Within transition-state theory on r2SCAN+rVV10 (no better than guessing on published processes), the initial uptake of (ethylcyclopentadienyl)(pyrrolyl)ruthenium after the inhibitor acetylacetone (enol) (100 Pa; a layer with a one-molecule gap in each cell wherever it stays) on bare Ru(0001) surface relative to amorphous SiO2 with 4.1 OH nm⁻² (precursor at 10 Pa) (remark: this method missed its lab check on sticking probabilities; first steps on ideal surfaces, not a film's selectivity; one patch of a glass that a learned potential made; the limits are for a further step that takes 1 s or no time; the slab has a lower form; this approach missed its lab check on selectivity; uptake on Ru(0001) is rough; uptake on SiO2 is rough) is found to have a lower limit of log10 of the uptake rate on Ru(0001) over that on SiO2 (150 °C) of -1.5, a lower limit of log10 of the uptake rate on Ru(0001) over that on SiO2 (250 °C) of 1.3, a lower limit of log10 of the uptake rate on Ru(0001) over that on SiO2 (350 °C) of -1.6, a upper limit of log10 of the uptake rate on Ru(0001) over that on SiO2 (150 °C) of 7.1, a upper limit of log10 of the uptake rate on Ru(0001) over that on SiO2 (250 °C) of 5.8 and a upper limit of log10 of the uptake rate on Ru(0001) over that on SiO2 (350 °C) of 4.9.